First-principles data

1. slab of GaN with Si3N4-covered polar faces, Ga atom (bonded to 3 N at 1.86 to 1.87 Å; 2.4 Å from the defect's centre; 5.8 Å into the GaN from the interface at the Ga face (0001) of GaN) at an N vacancy (charge +3; 6.0 Å into the GaN from the interface at the N face (000-1) of GaN) in a stack: HSE (remark: one small model of the interface) Ga IAO charge (ground state) 0.88 e
2. Al2O3 on GaAs(001) (Ga-term.), Ga atom (bonded to 1 O at 1.85 Å and 2 As at 2.35 to 2.40 Å; 0.0 Å from the defect's centre; 1.1 Å into the GaAs from the interface) at a Ga dangling bond (backed by two As and one O) (charge +1; 1.1 Å into the GaAs from the interface) in a stack: HSE (remark: one small model of the interface) Ga IAO charge (ground state) 0.59 e
3. GaN(1-100) with an overlayer of SiO2, Ga atom (bonded to 3 N at 1.86 to 1.88 Å; 0.0 Å from the defect's centre; 1.0 Å into the GaN from the interface) at a Ga dangling bond (backed by three N) (charge +1; 1.0 Å into the GaN from the interface) in a stack: HSE (remark: one small model of the interface) Ga IAO charge (ground state) 0.99 e